Task: estimate the DFT-r2SCAN result for CoFeBaP2 (I-4m2, #119).
Answer: single-crystal elastic constant C33 142.2 GPa, single-crystal elastic constant C44 56.09 GPa, isotropic Poisson ratio (VRH) 0.226, isotropic aggregate V_P 5.680 km s⁻¹, polycrystalline transverse sound velocity 3.380 km s⁻¹ and elastic-constant Debye temperature T_D 428.1 K

Q: What does DFT-PBEsol give for ZnCuZr4 (P4/mmm, #123)?
A: The single-crystal elastic constant C33 is 130.8 GPa, the single-crystal elastic constant C44 is 67.95 GPa, the isotropic Poisson ratio (VRH) is 0.345, the isotropic aggregate V_P is 4.809 km s⁻¹, the polycrystalline transverse sound velocity is 2.338 km s⁻¹ and the elastic-constant Debye temperature T_D is 292.1 K.

Task: estimate the DFT-HSE06 result for InNiZr2 (P4/mmm, #123).
Answer: single-crystal elastic constant C33 163.2 GPa, single-crystal elastic constant C44 27.08 GPa, isotropic Poisson ratio (VRH) 0.405, isotropic aggregate V_P 4.371 km s⁻¹, polycrystalline transverse sound velocity 1.749 km s⁻¹ and elastic-constant Debye temperature T_D 221.2 K

Task: estimate the DFT-PBEsol result for Al6ZrTi2 (P6/mmm, #191).
Answer: single-crystal elastic constant C33 187.6 GPa, single-crystal elastic constant C44 79.59 GPa, isotropic Poisson ratio (VRH) 0.271, isotropic aggregate V_P 7.064 km s⁻¹, polycrystalline transverse sound velocity 3.962 km s⁻¹ and elastic-constant Debye temperature T_D 515.9 K

Task: estimate the DFT-PBEsol result for Al3Co2 (P-3m1, #164).
Answer: single-crystal elastic constant C33 312.1 GPa, single-crystal elastic constant C44 81.84 GPa, isotropic Poisson ratio (VRH) 0.262, isotropic aggregate V_P 7.282 km s⁻¹, polycrystalline transverse sound velocity 4.134 km s⁻¹ and elastic-constant Debye temperature T_D 577.4 K

Task: estimate the DFT (LDA) result for Al4NAs2P (I-4, #82).
Answer: single-crystal elastic constant C33 140.7 GPa, single-crystal elastic constant C44 72.76 GPa, isotropic Poisson ratio (VRH) 0.269, theoretical Vickers hardness (H_v, empirical model) 8.198 GPa, isotropic aggregate V_P 6.985 km s⁻¹ and polycrystalline transverse sound velocity 3.928 km s⁻¹

Q: What does DFT-PBEsol give for MoTa5 (P-3m1, #164)?
A: The single-crystal elastic constant C33 is 301.0 GPa, the single-crystal elastic constant C44 is 76.97 GPa, the isotropic Poisson ratio (VRH) is 0.354, the isotropic aggregate V_P is 4.395 km s⁻¹, the polycrystalline transverse sound velocity is 2.090 km s⁻¹ and the elastic-constant Debye temperature T_D is 271.1 K.

Task: estimate the DFT-PBEsol result for Mo6Ta2Zr (P-31m, #162).
Answer: single-crystal elastic constant C33 288.6 GPa, single-crystal elastic constant C44 105.1 GPa, isotropic Poisson ratio (VRH) 0.335, isotropic aggregate V_P 5.464 km s⁻¹, polycrystalline transverse sound velocity 2.722 km s⁻¹ and elastic-constant Debye temperature T_D 358.8 K

Task: estimate the DFT-PBEsol result for Sc4Zn3Si (R-3m).
Answer: single-crystal elastic constant C33 192.6 GPa, single-crystal elastic constant C44 41.45 GPa, isotropic Poisson ratio (VRH) 0.267, isotropic aggregate V_P 5.672 km s⁻¹, polycrystalline transverse sound velocity 3.199 km s⁻¹ and elastic-constant Debye temperature T_D 407.0 K

Q: What does DFT-PBEsol give for Cd2SrTeO6 (R-3, #148)?
A: The single-crystal elastic constant C33 is 175.5 GPa, the single-crystal elastic constant C44 is 54.35 GPa, the isotropic Poisson ratio (VRH) is 0.290, the isotropic aggregate V_P is 5.468 km s⁻¹, the polycrystalline transverse sound velocity is 2.972 km s⁻¹ and the elastic-constant Debye temperature T_D is 411.0 K.

Task: estimate the rVV10 result for ZrHf2S3Te3 (P3m1, #156).
Answer: single-crystal elastic constant C33 41.43 GPa, single-crystal elastic constant C44 10.53 GPa and isotropic Poisson ratio (VRH) 0.248

Task: estimate the DFT-PBEsol result for AuMn3N (P-4m2, #115).
Answer: single-crystal elastic constant C33 263.7 GPa, single-crystal elastic constant C44 79.15 GPa, frequency of the highest optical mode at Γ in the computed cell 641.9 cm-1, largest local spin magnetic moment μ_spin 2.690 Bohr magnetons, isotropic Poisson ratio (VRH) 0.255 and isotropic aggregate V_P 4.838 km s⁻¹

Q: What does DFT-PBEsol give for RhRuCaAs2 (I-4m2, #119)?
A: The single-crystal elastic constant C33 is 104.0 GPa, the single-crystal elastic constant C44 is 39.91 GPa, the isotropically averaged Drude plasma energy is 3.723 eV, the in-plane Drude plasma frequency is 3.201 eV, the c-axis unscreened plasma energy is 4.592 eV and the direction-averaged resistivity scaling figure of merit (ρ_0λ) is 18.74 10⁻¹⁶ Ω m².

Task: estimate the DFT (LDA) result for Sr3As2 (P-3m1, #164).
Answer: single-crystal elastic constant C33 43.88 GPa, single-crystal elastic constant C44 29.59 GPa, isotropic Poisson ratio (VRH) 0.291, isotropic aggregate V_P 3.867 km s⁻¹, polycrystalline transverse sound velocity 2.100 km s⁻¹ and elastic-constant Debye temperature T_D 223.7 K

Task: estimate the DFT-PBEsol result for GaBa3O5 (I4/mcm, #140).
Answer: single-crystal elastic constant C33 132.2 GPa, single-crystal elastic constant C44 41.34 GPa, isotropic Poisson ratio (VRH) 0.309, isotropic aggregate V_P 4.404 km s⁻¹, polycrystalline transverse sound velocity 2.316 km s⁻¹ and elastic-constant Debye temperature T_D 301.9 K

Task: estimate the DFT-PBEsol result for Al4CuIr (R-3m, #166).
Answer: single-crystal elastic constant C33 195.5 GPa, single-crystal elastic constant C44 47.25 GPa, isotropically averaged Drude plasma energy 6.351 eV, in-plane Drude plasma frequency 6.704 eV, c-axis unscreened plasma energy 5.580 eV and direction-averaged resistivity scaling figure of merit (ρ_0λ) 11.20 10⁻¹⁶ Ω m²

Q: What does DFT-r2SCAN give for Ni2HfSi2 (I4/mmm, #139)?
A: The single-crystal elastic constant C33 is 298.8 GPa, the single-crystal elastic constant C44 is 103.7 GPa, the isotropic Poisson ratio (VRH) is 0.305, the isotropic aggregate V_P is 5.899 km s⁻¹, the polycrystalline transverse sound velocity is 3.126 km s⁻¹ and the elastic-constant Debye temperature T_D is 438.9 K.

Task: estimate the DFT (LDA) result for Al2MgSe4 (I-42m, #121).
Answer: single-crystal elastic constant C33 51.46 GPa, single-crystal elastic constant C44 21.98 GPa and isotropic Poisson ratio (VRH) 0.302

Q: What does rVV10 give for Sn3Te5Se (R3, #146)?
A: The single-crystal elastic constant C33 is 58.44 GPa, the single-crystal elastic constant C44 is 6.10 GPa and the isotropic Poisson ratio (VRH) is 0.406.

Task: estimate the DFT-PBEsol result for Na5PS (P4/mmm, #123).
Answer: single-crystal elastic constant C33 43.53 GPa, single-crystal elastic constant C44 25.56 GPa, isotropic Poisson ratio (VRH) 0.223, isotropic aggregate V_P 5.311 km s⁻¹, polycrystalline transverse sound velocity 3.170 km s⁻¹ and elastic-constant Debye temperature T_D 373.9 K

Q: What does DFT-PBEsol give for InBaO6I (P312, #149)?
A: The single-crystal elastic constant C33 is 92.76 GPa, the single-crystal elastic constant C44 is 32.20 GPa, the isotropic Poisson ratio (VRH) is 0.321, the isotropic aggregate V_P is 4.846 km s⁻¹, the polycrystalline transverse sound velocity is 2.490 km s⁻¹ and the elastic-constant Debye temperature T_D is 329.1 K.

Task: estimate the DFT-PBEsol result for RePt8 (I4/mmm).
Answer: single-crystal elastic constant C33 400.1 GPa, single-crystal elastic constant C44 117.2 GPa, isotropic Poisson ratio (VRH) 0.357, isotropic aggregate V_P 4.432 km s⁻¹, polycrystalline transverse sound velocity 2.090 km s⁻¹ and elastic-constant Debye temperature T_D 284.2 K

Q: What does DFT-HSE06 give for In4NPAs2 (P-42m, #111)?
A: The single-crystal elastic constant C33 is 105.6 GPa, the single-crystal elastic constant C44 is 41.72 GPa, the isotropic Poisson ratio (VRH) is 0.303, the theoretical Vickers hardness (H_v, empirical model) is 5.064 GPa, the isotropic aggregate V_P is 4.578 km s⁻¹ and the polycrystalline transverse sound velocity is 2.434 km s⁻¹.

Q: What does DFT-PBEsol give for Zn2AuZr3 (P4mm, #99)?
A: The single-crystal elastic constant C33 is 141.7 GPa, the single-crystal elastic constant C44 is 66.04 GPa, the isotropically averaged Drude plasma energy is 2.877 eV, the in-plane Drude plasma frequency is 3.330 eV, the c-axis unscreened plasma energy is 1.630 eV and the direction-averaged resistivity scaling figure of merit (ρ_0λ) is 23.72 10⁻¹⁶ Ω m².

Task: estimate the DFT-PBEsol result for Ba2TeCl2 (P-3m1).
Answer: single-crystal elastic constant C33 45.30 GPa, single-crystal elastic constant C44 19.29 GPa, isotropic Poisson ratio (VRH) 0.308, isotropic aggregate V_P 3.430 km s⁻¹, polycrystalline transverse sound velocity 1.805 km s⁻¹ and elastic-constant Debye temperature T_D 182.8 K

Q: What does DFT-PBEsol give for Ba2TlCsBr6 (R3, #146)?
A: The single-crystal elastic constant C33 is 14.50 GPa, the single-crystal elastic constant C44 is 4.82 GPa, the isotropic Poisson ratio (VRH) is 0.384, the isotropic aggregate V_P is 2.201 km s⁻¹, the polycrystalline transverse sound velocity is 0.954 km s⁻¹ and the elastic-constant Debye temperature T_D is 91.26 K.

Task: estimate the DFT-PBEsol result for CaYPt4Zn2 (P-6m2).
Answer: single-crystal elastic constant C33 127.6 GPa, single-crystal elastic constant C44 42.24 GPa, isotropic Poisson ratio (VRH) 0.321, isotropic aggregate V_P 3.680 km s⁻¹, polycrystalline transverse sound velocity 1.889 km s⁻¹ and elastic-constant Debye temperature T_D 239.0 K

Q: What does DFT-PBEsol give for Al3V2 (P4/m, #83)?
A: The single-crystal elastic constant C33 is 192.3 GPa, the single-crystal elastic constant C44 is 119.5 GPa, the isotropic Poisson ratio (VRH) is 0.262, the isotropic aggregate V_P is 7.598 km s⁻¹, the polycrystalline transverse sound velocity is 4.314 km s⁻¹ and the elastic-constant Debye temperature T_D is 590.7 K.

Task: estimate the HSE06+D3(BJ) result for ZrHfS3Te (P3m1, #156).
Answer: single-crystal elastic constant C33 57.62 GPa, single-crystal elastic constant C44 16.64 GPa and isotropic Poisson ratio (VRH) 0.212

Task: estimate the rVV10 result for Mo2TaS5Se (P3m1, #156).
Answer: single-crystal elastic constant C33 54.16 GPa, single-crystal elastic constant C44 13.69 GPa and isotropic Poisson ratio (VRH) 0.253

Task: estimate the DFT-PBEsol result for Al4Ni5Ta (P4/mmm, #123).
Answer: single-crystal elastic constant C33 233.5 GPa, single-crystal elastic constant C44 129.9 GPa and isotropic Poisson ratio (VRH) 0.341

Q: What does DFT-HSE06 give for BaMnCoP2 (I-4m2)?
A: The single-crystal elastic constant C33 is 124.3 GPa, the single-crystal elastic constant C44 is 53.47 GPa, the isotropic Poisson ratio (VRH) is 0.219, the isotropic aggregate V_P is 5.604 km s⁻¹, the polycrystalline transverse sound velocity is 3.362 km s⁻¹ and the elastic-constant Debye temperature T_D is 425.9 K.